Calculations on a neutral In atom on Ga's site in GaAs(110) surface without adsorbates (1.35 nm² slab cell) with RPBE//r2SCAN+rVV10 (remark: r2SCAN+rVV10 missed its lab check) yield an energy change on moving the atom from the sixth layer to the top layer of -0.24 eV, an E(layer 2) − E(layer 6) of -0.15 eV, a segregation energy from the sixth atomic layer to the third atomic layer, negative if favourable of -0.01 eV and a segregation energy to the 4th atomic layer from the 6th (negative = energetically favored) of -0.01 eV.

Calculations on the gas-phase dissociative ionization e⁻ + CF3CF2CHF2 → n-C3F7⁺ + H + 2 e⁻ (parent molecule: 1,1,1,2,2,3,3-heptafluoropropane) with PBE0-D3(BJ)//ωB97X-D3(BJ) yield a 0 K thermochemical threshold energy of 13.32 eV.

With r2SCAN+rVV10 on rev-vdW-DF2 geometries, we obtain for an ordered monolayer of the phosphonic acid C4H11O3P (R-PO(OH)2 → RPO3H* + ½ H2, R = butyl) on bare Ta(110) substrate (2-molecule cell, 5.21 molecules/nm²) (remark: this kind of calculation missed its lab check; such changes were mostly too negative; a proton has passed between the heads, so the equation gives their average form) a Φ_coated − Φ_uncoated of -2.93 eV.

Calculations on the 16 O atoms (those within 4 Å of the defect) at an O vacancy holding one H (charge -1; as H on metal; the missing O was bonded to 1 In, 1 Ga and 1 Zn; nearest metals In at 1.8 Å, Zn at 1.9 Å, Ga at 2.1 Å, In at 2.7 Å and In at 3.5 Å) in InGaZnO₄ with an amorphous structure with r²SCAN (remark: not checked against measurements; a learned potential made the glass; it may ionize in a larger cell; metals trap two of the electrons, and in HSE06 such forms are almost never as stable as charge +1; without the cell's charged background, about 0.2 eV higher per unit of positive charge) yield an average O 1s XPS binding-energy shift (initial-state approximation, referenced to the same atoms without the defect) of -0.07 eV.